Simulation summary

[LDA] dizirconium silicide (space group No. 62), biaxial ε∥ = +1.2%, (001) plane: calculated band gap = 0.00 eV [measured: unstrained Zr2Si (tetragonal, I4/mcm): band gap 0 eV (metallic, no gap)]
[SG4] C₄H₁₂F₄O₂Te₂Ge₂ (space group No. 2), 4.5 GPa: calculated band gap = 3.03 eV
[HLE17] Pb2Te5 (space group C2/m), on the lattice of Sn2Te5: calculated band gap = 0.51 eV
[HSE06] Ga₃LiCa (space group No. 119), -1.5% uniaxial deformation along [100]: calculated band gap = 0.00 eV